Simulation summary

| Crystal | Space group | Case | measured | Theory | Remark | Result |
|---|---|---|---|---|---|---|
| A15 Ta3Au | Pm-3n | - | - | DFT (PBEsol) | - | electronic DOS in a window of about ±0.2 eV centered on the Fermi energy 1.410 states/eV per atom |
| WS2 | - | ultrathin sheet, +0.8% in-plane biaxial strain | - | PET-OMat-S (machine-learned potential) | - | lowest zone-centre optic mode frequency (negative when imaginary) 285.1 1/cm |
| V3Co2NiSi3 | P3m1 | uniaxially strained by -0.8% along [1-100] | - | MACE-MPA-0 (machine-learned potential) | - | atomic volume 13.6 Å3/atom |
| TaNbW2S4Se4 | P-6m2 | - | - | WC | - | electronic DOS in a window of about ±0.4 eV centered on the Fermi energy 0.394 states/eV per atom |
| CsPbSnI5 | Fmmm | uniaxially strained by -0.5% along [010] | - | PBE0@PBE | - | calculated direct gap Eg,dir 3.326 eV |
| Ba2NaRuO6 | Fm-3m | - | - | DFT (PBE) | - | ρ 5.692 g/cm^3; mean NN distance 2.143 Å; a 8.326 Å; average of the 6 shortest interatomic distances from the Ru site 1.894 Å |
| HfSeTe | P-6m2 | - | - | rev-vdW-DF2 | - | electronic DOS in a window of about ±0.2 eV centered on the Fermi energy 0.348 states/eV per atom |
| VMo4Si10 | I4/mmm | +0.8% uniaxial strain along [001] | - | PET-OMAD-S (machine-learned potential) | - | strain energy per atom 1.112 meV/atom; applied uniaxial stress (σ > 0 for tension) 3.323 GPa |
| Ca4InBi | P4mm | - | - | DFT (r2SCAN) | - | electronic DOS in a window of about ±0.2 eV centered on the Fermi energy 0.682 states/eV per atom |
| Ga3B3N5As | Cm | +1.6% uniaxial strain along [100] | - | DFT (PBE) | - | strain energy per atom 1.121 meV/atom; applied uniaxial stress (σ > 0 for tension) 1.921 GPa |
| ZrTi3O8 | Cmmm | strained +1.5% in shear between [100] and [010] | - | DFT (LDA) | - | mean NN distance 1.945 Å; minimum first-shell coordination distance d_min of O 1.918 Å; longest O bond length in the first coordination shell 2.060 Å |
| Mg4Zn3O7 | R-3m | - | - | DFT (PBEsol) | - | atomic volume 9.5 Å3/atom |
| rock-salt LaAs | Fm-3m | +1.5% uniaxial strain along [110] | - | DFT (PBEsol) | - | strain energy per atom 1.700 meV/atom; applied uniaxial stress (σ > 0 for tension) 1.302 GPa |
| CsCl-type ScRu | - | +1% (111) biaxial strain | unstrained ScRu (B2, Pm-3m): density 7.4 g/cm³; unstrained ScRu (CsCl type, Pm-3m): a = 3.203 Å | DFT (PBEsol) | - | a 3.179 Å; ρ 7.548 g/cm^3; mean NN distance 2.716 Å; minimum first-shell coordination distance d_min of Sc 2.716 Å; longest Sc bond length in the first coordination shell 2.766 Å; εzz (z normal to the (111) plane) -1.040 % |
| Nb3TaSi8 | C222 | - | - | DFT (r2SCAN) | - | electronic DOS in a window of about ±0.4 eV centered on the Fermi energy 0.285 states/eV per atom |
| Ni2Ag2F7 | C2/m | - | - | PBE+U | - | formation energy -1.89 eV per atom |
| GeSiO4 | P-421m | in the SnSiO4 lattice | - | DFT (LDA) | - | calculated energy band gap 0.74 eV |
| Ag2HgI4 | I-4 | -1.2% (001) biaxial strain | - | DFT (PBE) | - | strain energy per atom 0.537 meV/atom; ⟨σ∥⟩ (tension positive) -0.190 GPa |
| ilmenite-type ZnTiO3 | R-3 | - | - | DFT (PBEsol) | without LO-TO splitting | ω_max(Γ) 685 1/cm |
| CaGe2 | Cmmm | - | - | DFT (PBEsol) | - | formation energy -0.42 eV per atom |
| Pb3S2Se | I4/mmm | - | - | DFT (PBEsol) | without LO-TO splitting | ω_max(Γ) 186 1/cm |
| Al8AsP3Sb4 | R3m | - | - | CHGNet 0.3.0 (machine-learned potential) | - | atomic volume 24.9 Å3/atom |
| CsKTe | F-43m | - | - | HSE06@PBE | - | calculated direct gap Eg,dir 3.020 eV |
| AgLi2CuS2 | P-6m2 | - | - | DFT (PBE) | - | atomic volume 16.7 Å3/atom |
| AsSb3SeTe5 | Cm | - | - | PBE+D3(BJ) | - | calculated energy band gap 0.00 eV |
| PbAl2TiO6 | I-42m | - | - | SevenNet-l3i5 (machine-learned potential) | without LO-TO splitting | ω_max(Γ) 758 1/cm |
| Pb5SSe4 | R3m | - | - | DFT (LDA) | - | formation energy -0.30 eV per atom |
| SnSi3CGe3 | Cm | +0.75% (010) biaxial strain | - | PET-OMAD-S (machine-learned potential) | - | atomic volume 19.5 Å3/atom |
| In3Ga2AlSb6 | Cm | - | - | PET-MAD-S 1.6 (machine-learned potential) | - | lowest zone-centre optic mode frequency (negative when imaginary) 36.42 1/cm |
| LuKTe2 | I4/mcm | - | - | DFT (PBEsol) | - | ρ 5.626 g/cm^3; mean NN distance 3.092 Å; a 8.530 Å; cell length c 7.615 Å; average of the 14 shortest interatomic distances from the K site 3.854 Å |
| BaSnF6 | R-3 | - | - | revPBE | doubtful: it relaxed to a cell whose proportions differ from the given one's by over 8% | atomic volume 20.0 Å3/atom |
| TiNb2Mo5 | Cm | - | - | MACE-MPA-0 (machine-learned potential) | - | lowest zone-centre optic mode frequency (negative when imaginary) 153.4 1/cm |